Computed values

At the PBEsol+SOC level, Ga2YGe2 (P-3m1) shows a density of states N(E) averaged over approximately EF ± 0.2 eV of 0.285 states/eV per atom. At the SOGGA11 level, Zn2RuCa (P4/mmm) shows a density of states N(E) averaged over approximately EF ± 0.2 eV of 0.618 states/eV per atom, an average vF of 2.669 10⁵ m/s, a VRH shear modulus G of 37.98 GPa, an E_Hill of 96.81 GPa, a c11 of 106.2 GPa and a c12 of 71.53 GPa. According to r2SCAN+rVV10, SnSTe (C2/m) ((100) in-plane biaxial strain of -0.8%) has a density of states N(E) averaged over approximately EF ± 0.2 eV of 0.168 states/eV per atom, a strain energy per atom of 1.299 meV atom⁻¹ and an average in-plane stress (tensile positive) of -0.870 GPa. At the LDA (VWN) level, MoTiSi3C5 (P3m1) ((0001) in-plane biaxial strain of +2%) shows a density of states N(E) averaged over approximately EF ± 0.2 eV of 0.325 states/eV per atom. At the LDA level, OsMn2Si (Pmmm) (ε_biax = +2.4% in the (100) plane, all other strains zero) (remark: doubtful) shows a density of states N(E) averaged over approximately EF ± 0.2 eV of 0.639 states/eV per atom, an average vF of 2.407 10⁵ m/s, a spin polarization ratio near the Fermi energy of 74.10 % and a largest local magnetic moment (spin contribution) of 2.572 μ_B. At the HSE06 level, Co2ZrSr (P4/mmm) shows a density of states N(E) averaged over approximately EF ± 0.2 eV of 0.577 states/eV per atom, a spin polarization ratio near the Fermi energy of -20.28 % and a largest local magnetic moment (spin contribution) of 1.776 μ_B. At the vdW-DF-cx level, LaBaTe2 (R-3m) shows a density of states N(E) averaged over approximately EF ± 0.2 eV of 0.485 states/eV per atom, an average vF of 5.407 10⁵ m/s, a VRH shear modulus G of 23.24 GPa, an E_Hill of 59.96 GPa, a c11 of 78.07 GPa and a c12 of 24.48 GPa. According to PBEsol, ZnLiY4 (P4/mmm) has a density of states N(E) averaged over approximately EF ± 0.2 eV of 1.289 states/eV per atom, a VRH shear modulus G of 26.75 GPa, an E_Hill of 66.58 GPa, a c11 of 70.59 GPa, a c12 of 33.55 GPa and a c13 of 30.54 GPa.